DFT results

At the PBEsol+DMFT level, Zr2IrCo3 in R-3m, no. 166 shows a largest lasting moment of a d shell in the paramagnet of 0.255 μB, a largest instantaneous moment of a d shell of 1.497 μB and a mass enhancement of the quasiparticles of 1.375. According to PBEsol+DMFT, CoPdP in P4/nmm has a largest lasting moment of a d shell in the paramagnet of 0.051 μB, a largest instantaneous moment of a d shell of 1.352 μB and a mass enhancement of the quasiparticles of 1.180. According to PBEsol+DMFT, Zr2TiAu in P4/mmm, no. 123 has a largest lasting moment of a d shell in the paramagnet of 0.088 μB, a largest instantaneous moment of a d shell of 1.639 μB and a mass enhancement of the quasiparticles of 1.044. At the PBEsol+DMFT level, CuRhS2 in P-3m1, no. 164 shows a largest lasting moment of a d shell in the paramagnet of 0.000 μB and a largest instantaneous moment of a d shell of 1.183 μB. At the PBEsol+DMFT level, Ta2Ti2GeSi in P4mm, no. 99 (strained +2.25% in shear between [110] and [001]) shows a largest lasting moment of a d shell in the paramagnet of 0.202 μB, a largest instantaneous moment of a d shell of 1.651 μB and a mass enhancement of the quasiparticles of 1.182. According to PBEsol+DMFT, WNbO4 in Imm2, no. 44 has a largest lasting moment of a d shell in the paramagnet of 0.087 μB, a largest instantaneous moment of a d shell of 1.462 μB and a mass enhancement of the quasiparticles of 1.028. According to PBEsol+DMFT, InRuIrSn in Imm2 has a largest lasting moment of a d shell in the paramagnet of 0.157 μB, a largest instantaneous moment of a d shell of 1.437 μB and a mass enhancement of the quasiparticles of 1.143. According to PBEsol+DMFT, Zr6NiGa2 in P-62m, no. 189 has a largest lasting moment of a d shell in the paramagnet of 0.029 μB, a largest instantaneous moment of a d shell of 1.067 μB and a mass enhancement of the quasiparticles of 1.012. According to PBEsol+DMFT, Au3VTe4 in P-43m, no. 215 (lattice fixed to that of Ag3VTe4) has a largest lasting moment of a d shell in the paramagnet of 0.237 μB and a largest instantaneous moment of a d shell of 1.894 μB. At the PBEsol+DMFT level, Cu3Au-type TiIr3 (pressurized to 20 GPa) shows a largest lasting moment of a d shell in the paramagnet of 0.030 μB, a largest instantaneous moment of a d shell of 1.570 μB and a mass enhancement of the quasiparticles of 1.014. According to PBEsol+DMFT, CoTeI in Pmmn, no. 59 has a largest lasting moment of a d shell in the paramagnet of 0.209 μB, a largest instantaneous moment of a d shell of 1.357 μB and a mass enhancement of the quasiparticles of 1.540. According to PBEsol+DMFT, W4MoC4 in I4/m, no. 87 has a largest lasting moment of a d shell in the paramagnet of 0.102 μB, a largest instantaneous moment of a d shell of 1.726 μB and a mass enhancement of the quasiparticles of 1.022. According to PBEsol+DMFT, MnNiF6 in R-3, no. 148 has a largest lasting moment of a d shell in the paramagnet of 2.957 μB and a largest instantaneous moment of a d shell of 3.081 μB. At the PBEsol+DMFT level, A15 V3Ir in Pm-3n, no. 223 shows a largest lasting moment of a d shell in the paramagnet of 0.153 μB, a largest instantaneous moment of a d shell of 1.851 μB and a mass enhancement of the quasiparticles of 1.229. According to PBEsol+DMFT, LaCrO3 in R-3c (remark: not the ground state) has a largest lasting moment of a d shell in the paramagnet of 2.879 μB and a largest instantaneous moment of a d shell of 3.026 μB. At the PBEsol+DMFT level, Ta2FeZn3 in R-3m (on the lattice of Zr2FeZn3) shows a largest lasting moment of a d shell in the paramagnet of 1.536 μB, a largest instantaneous moment of a d shell of 2.204 μB and a mass enhancement of the quasiparticles of 2.335. At the PBEsol+DMFT level, TiMo3 in Fm-3m, no. 225 shows a largest lasting moment of a d shell in the paramagnet of 0.080 μB, a largest instantaneous moment of a d shell of 1.768 μB and a mass enhancement of the quasiparticles of 1.115. According to PBEsol+DMFT, TiZn3 in P63/mmc has a largest lasting moment of a d shell in the paramagnet of 0.230 μB, a largest instantaneous moment of a d shell of 1.808 μB and a mass enhancement of the quasiparticles of 1.208. At the PBEsol+DMFT level, Zr2CrMn2Fe in C2/m, no. 12 shows a largest lasting moment of a d shell in the paramagnet of 1.661 μB, a largest instantaneous moment of a d shell of 2.621 μB and a mass enhancement of the quasiparticles of 2.629. According to PBEsol+DMFT, Rh in P63/mmc (+2% biaxial strain in the (0001) plane, other dimensions held) has a largest lasting moment of a d shell in the paramagnet of 0.169 μB, a largest instantaneous moment of a d shell of 1.339 μB and a mass enhancement of the quasiparticles of 1.259. At the PBEsol+DMFT level, L10 PtPd in P4/mmm, no. 123 shows a largest lasting moment of a d shell in the paramagnet of 0.063 μB, a largest instantaneous moment of a d shell of 0.797 μB and a mass enhancement of the quasiparticles of 1.053. According to PBEsol+DMFT, AlB2-type TiB2 in P6/mmm (-2.25% uniaxial strain along [11-20]) has a largest lasting moment of a d shell in the paramagnet of 0.000 μB, a largest instantaneous moment of a d shell of 1.552 μB and a mass enhancement of the quasiparticles of 1.085. At the PBEsol+DMFT level, MoGe2C3 in P3m1, no. 156 shows a largest lasting moment of a d shell in the paramagnet of 0.164 μB, a largest instantaneous moment of a d shell of 1.762 μB and a mass enhancement of the quasiparticles of 1.160. At the PBEsol+DMFT level, FePtNi in I4mm, no. 107 (+2.4% biaxial strain parallel to (110), zero out-of-plane strain) shows a largest lasting moment of a d shell in the paramagnet of 2.694 μB and a largest instantaneous moment of a d shell of 2.882 μB. According to PBEsol+DMFT, VRu2 in Immm has a largest lasting moment of a d shell in the paramagnet of 0.318 μB, a largest instantaneous moment of a d shell of 1.861 μB and a mass enhancement of the quasiparticles of 1.268. At the PBEsol+DMFT level, Mg2RuInGa2 in C2/m shows a largest lasting moment of a d shell in the paramagnet of 0.117 μB, a largest instantaneous moment of a d shell of 1.391 μB and a mass enhancement of the quasiparticles of 1.093. At the PBEsol+DMFT level, MnTe5 in P2/m, no. 10 shows a largest lasting moment of a d shell in the paramagnet of 3.812 μB and a largest instantaneous moment of a d shell of 3.910 μB. According to PBEsol+DMFT, TiFeIrZn in F-43m has a largest lasting moment of a d shell in the paramagnet of 1.042 μB, a largest instantaneous moment of a d shell of 1.988 μB and a mass enhancement of the quasiparticles of 1.876. At the PBEsol+DMFT level, Ta3MoC4 in Pmmm shows a largest lasting moment of a d shell in the paramagnet of 0.127 μB, a largest instantaneous moment of a d shell of 1.736 μB and a mass enhancement of the quasiparticles of 1.052. At the PBEsol+DMFT level, ZrPtNi4 in F-43m, no. 216 (pressurized to 5 GPa) shows a largest lasting moment of a d shell in the paramagnet of 0.154 μB, a largest instantaneous moment of a d shell of 1.023 μB and a mass enhancement of the quasiparticles of 1.540. At the PBEsol+DMFT level, MnTe in Cmc21 shows a largest lasting moment of a d shell in the paramagnet of 4.779 μB and a largest instantaneous moment of a d shell of 4.802 μB. According to PBEsol+DMFT, Nb2GaP in R-3m, no. 166 has a largest lasting moment of a d shell in the paramagnet of 0.068 μB, a largest instantaneous moment of a d shell of 1.723 μB and a mass enhancement of the quasiparticles of 1.083.